Simulation summary

| compound | space group | system | theory | remark | result |
|---|---|---|---|---|---|
| Mg2Zn4S3Se3 | No. 8 | neutral S vacancy (site 1 of 3), 24-atom cell | DD-r²SCANH | - | calculated largest Eg near the Fermi energy 2.585 eV; calculated energy gap between occupied and unoccupied states 2.585 eV |
| (100)-oriented PdAu4In surface | No. 12 | 13.0 Å film | r²SCAN+SOC | - | density of states within about 0.2 eV of the Fermi energy 0.350 states/eV per atom |
| rock-salt gallium telluride | - | Ni replacing Ga, 1 in 16 | PBEsol | - | energy of substitution 0.28 eV |
| In5NP3As | No. 160 | - | PBEsol | - | ΔEf -0.05 eV atom⁻¹ |
| NbRh | P21/m | (010) surface, 13.6 Å film | HSE03 | - | density of states within about 0.2 eV of the Fermi energy 0.776 states/eV per atom |
| Mn3Ga2Al | No. 65 | - | PET-OMat-S (machine-learned potential) | - | ΔEf -0.20 eV atom⁻¹ |
| indium monoxide | No. 139 | Pb replacing In, 5.56% Pb | LDA | doubtful | total spin moment per cell 0.234 μ_B; maximum spin magnetic moment on a single atom 0.081 μ_B |
| Bi2OS2 | No. 36 | Pb replacing Bi (3-fold site), 1 in 12 | r²SCAN+rVV10 | doubtful: it includes the strain energy of another functional's geometry | energy of substitution 0.70 eV |
| MgCdTeS | No. 8 | - | MACE-MPA-0+D3(BJ) (machine-learned potential) | - | Debye temperature from elastic constants 195.8 K |
| (0001)-oriented Cr3N2 surface | No. 167 | 7.1 Å film | HSE06 | - | calculated band-gap energy 0.00 eV |
| Zn8S3Te5 | No. 6 | neutral Zn vacancy (site 8 of 8), 32-atom cell | EV93 | doubtful: the moment doesn't fit the electron count, so bands are partly filled on this k-mesh | total spin moment per cell 0.556 μ_B; maximum spin magnetic moment on a single atom 0.153 μ_B |
| diiron silicide | No. 164 | Sb replacing Si, 16.7% Sb | HISS | - | density of states within about 0.4 eV of the Fermi energy 0.253 states/eV per atom; spin polarization near EF -34.03 %; total spin moment per cell 30.25 μ_B; maximum spin magnetic moment on a single atom 3.142 μ_B |